Simulation summary

1. MoSi$_2$(110) surface step SiHCl$_3$(a) → SiHCl$_2$(a) + Cl(a) (tetragonal phase, Mo/Si-terminated): rev-vdW-DF2 (remark: not checked against measurements) ΔE of reaction with adsorbates at infinite separation -0.27 eV
2. hydroxylated monoclinic HfO$_2$($\bar{1}$11) with 2.3 terminal and 2.3 bridging OH/nm², reaction O-H* + HfI4 → O-HfI3* + HI (first ligand exchange), surface supercell of 1.31 nm²: RPBE//r²SCAN+rVV10 (remark: not checked against measurements) reaction energy with both reactants and products at infinite separation -0.25 eV, reaction energy ΔE, separated reactants → separated products, at the most favorable site found -0.34 eV, energy of the adsorbed products relative to the separated reactants, before desorption -0.13 eV, energy cost of desorbing the gaseous product from the surface -0.12 eV
3. reaction Ti(N(CH3)2)3(Cp)* → Ti(N(CH3)2)2(Cp)* + N(CH3)2* on Si-terminated C49-TiSi2(021) (axes a < c < b): optB88-vdW//rev-vdW-DF2 (remark: this method puts whole depositions too far uphill) ΔE of reaction with adsorbates at infinite separation -1.37 eV
4. decomposition of surface-bound CH$_3$CH$_2$CH$_2$CH$_2$ to surface-bound CH$_3$CH$_2$CHCH$_2$ and hydrogen adatom on Ir(111): RPBE//rev-vdW-DF2 (remark: not checked against measurements) ΔE of reaction with adsorbates at infinite separation -0.20 eV
5. the reaction CH3CO* → CH2CO* + H* on Rh(111): r²SCAN+rVV10//rev-vdW-DF2 (remark: not checked against measurements; the slab's lower magnetic state isn't used) ΔE of reaction with adsorbates at infinite separation 0.04 eV
6. otherwise H-covered Si(001)-2×1, reaction SiH2(g) → SiH2* (addition to dangling bonds; the Si atom bridges the two sites) at the two atoms of one dimer (bare Ge and bare Ge), 2.36 nm² cell: ωB97M-V//r²SCAN+rVV10 (remark: not checked against measurements; a structure isn't fully relaxed) reaction energy for the lowest-energy site found, from separated reactants to product -3.12 eV
7. Si$_{52}$N$_{56}$H$_{16}$ model of Si-rich a-SiN:H with 13% hydrogen content, reaction Si-N + NH3 → Si-NH2 + H-N of one molecule with one Si-N bond, at one 1.78 Å bond picked as typical, with the attacked Si bonded to 3 N and 1 Si, and the leaving N to 3 Si at angles of 116° and 122° to the bond: r²SCAN on r²SCAN+rVV10 geometries (remark: the same calculation in r2SCAN+rVV10 missed its lab check on reaction energies; the glass is a bond-switching model; the attacked bond doesn't fully break) reaction energy relative to the gas-phase molecule and the pristine glass (negative = exothermic) 1.78 eV
8. organosilicate glass (SiCOH) with one methyl group to each Si (modelled as Si22C22O33H66), reaction Si-O + H2 → Si-H + H-O of one molecule with one Si-O bond, at one 1.63 Å bond picked as typical, with the attacked Si bonded to 3 O and 1 C, and the leaving O to 2 Si at an angle of 133° to the bond: PBE0-D3(BJ) on r²SCAN+rVV10 geometries (remark: the same calculation in r2SCAN+rVV10 missed its lab check on reaction energies; the glass is a bond-switching model) reaction energy relative to the gas-phase molecule and the pristine glass (negative = exothermic) 1.14 eV
9. bare TiN(100) surface, reaction HfCp(OMe)3 → C8H13HfO3* + H* (by C-H scission, with the H going to the surface's N; HfCp(OMe)3 = (cyclopentadienyl)trimethoxohafnium), supercell area of 1.16 nm²: RPBE//r²SCAN+rVV10 (remark: not checked against measurements) ΔE, separated reactants → adsorbed products 1.13 eV
10. organosilicate glass (SiCOH) with CH3/Si = 2/3 (Si$_{27}$C$_{18}$O$_{45}$H$_{54}$ model), reaction Si-O + NH3 → Si-NH2 + H-O of one molecule with one Si-O bond, lowest obtained in a survey of bonds of the same type: rev-vdW-DF2 on r²SCAN+rVV10 geometries (remark: the same calculation in r2SCAN+rVV10 missed its lab check on reaction energies; the glass is a bond-switching model) reaction energy relative to the gas-phase molecule and the pristine glass (negative = exothermic) 0.00 eV
11. bare W(110), reaction HfCl4 → HfCl3* + Cl* at a full inhibitor layer of ethanol (bound by EtOH → C2H5O* + ½ H2; 6.7 per nm²), less one molecule per cell,, 1.48 nm² cell: optB88-vdW//r²SCAN+rVV10 (remark: not checked against measurements; the inhibitors move aside, over an unknown barrier; the reference layer relaxed to a lower form) ΔE, separated reactants → adsorbed products -1.16 eV
12. otherwise H-covered Si(001)-2×1, with one P atom just under the site, reaction Cl* + H* → HCl(g) (recombinative desorption) at neighbouring atoms of two dimers in one row (Si-Cl and Si-H), 2.36 nm² cell: RPBE//r²SCAN+rVV10 (remark: not checked against measurements) reaction energy including product desorption 1.59 eV, reaction energy with products still adsorbed 1.75 eV, energy cost of desorbing the gaseous product from the surface -0.15 eV
13. the reaction CH2CH* → CH2* + CH* on Ni/Si-terminated NiSi(111): rev-vdW-DF2 (remark: not checked against measurements) ΔE of reaction with adsorbates at infinite separation 0.40 eV
14. dissociation of adsorbed Hf(NH$_3$) into adsorbed Hf(NH$_2$) and H on the Hf/N-terminated HfN(100) surface: optB88-vdW//rev-vdW-DF2 (remark: this method puts whole depositions too far uphill; the program warned about an electronic state) ΔE of reaction with adsorbates at infinite separation -1.55 eV
15. *N(CH$_3$)$_2$ → *CH$_3$NCH$_2$ + *H on RuAl(100) (Al-terminated): r²SCAN+rVV10//rev-vdW-DF2 (remark: not checked against measurements) ΔE of reaction with adsorbates at infinite separation 0.68 eV
16. bare (110) face of molybdenum, reaction H2 → H* + H*, supercell area of 1.12 nm²: rev-vdW-DF2//r²SCAN+rVV10 (remark: not checked against measurements) ΔE, separated reactants → adsorbed products -1.41 eV
17. reaction CH3C(CH2)CHC(CH3)CH2O* → dmpd* + O* on Ru(0001), dmpd: 2,4-dimethylpentadienyl: rev-vdW-DF2 (remark: not checked against measurements) ΔE of reaction with adsorbates at infinite separation -1.14 eV
18. Cu(100), with half a layer of Cl in fourfold hollows (c(2×2)), reaction BuSH → SBu* + H* (by S-H scission, on the surface's metal atoms; BuSH = butanethiol), supercell area of 1.01 nm²: r²SCAN+rVV10 (remark: not checked against measurements; other bonds change too) ΔE, separated reactants → adsorbed products 0.56 eV
19. amorphous MoO3 with 4.1 OH per nm² (a model of molybdenum's native oxide), reaction O-H* + hexyne → O-(hexyne·H)* (hexyne = 3-hexyne), 1.46 nm² cell: rev-vdW-DF2//r²SCAN+rVV10 (remark: not checked against measurements; a structure isn't fully relaxed; one patch of a glass that a learned potential made) E(adsorbed products) − E(separated reactants), with the surface annealed -1.68 eV
20. the reaction Ti(N(CH3)2)2(C2H5)Cl* + H* → Ti(N(CH3)2)2Cl* + C2H6* on Al-terminated γ-TiAl(110): r²SCAN+rVV10//rev-vdW-DF2 (remark: this method puts whole depositions too far uphill; the slab's lower magnetic state isn't used) ΔE of reaction with adsorbates at infinite separation -0.13 eV
21. the reaction (MeCp)* → cyclo[C(CH2)CHCHCHCH]* + H* on Si-terminated PtSi(011) (axes b < a < c): rev-vdW-DF2 (remark: not checked against measurements) ΔE of reaction with adsorbates at infinite separation -0.71 eV
22. reaction Ta((CH3)3CN)(N(CH3)2)2(NH2)* → Ta((CH3)3CN)(HN(CH3)2)(N(CH3)2)(NH)* on N-terminated ε-TaN(10-11): rev-vdW-DF2 (remark: this method puts whole depositions too far uphill) ΔE of reaction with adsorbates at infinite separation -0.33 eV
23. CH$_3$C(O)NCH$_2$ + O → CH$_3$C(O)NCH + OH reaction with all species adsorbed on Ni(111): r²SCAN+rVV10//rev-vdW-DF2 (remark: not checked against measurements) ΔE of reaction with adsorbates at infinite separation 0.14 eV
24. Si(100)-2×1 fully covered by H–Si–Si–OH dimers with the same orientation along the row, reaction O-H* + MoO2Cl2 → O-MoO2Cl* + HCl, supercell area of 1.18 nm²: HSE06-D3(BJ)//r²SCAN+rVV10 (remark: not checked against measurements) ΔE, separated reactants → adsorbed products -0.45 eV, reaction energy to the fully separated products, referenced to the separated reactants -0.34 eV, reaction energy for desorption of the gaseous product 0.11 eV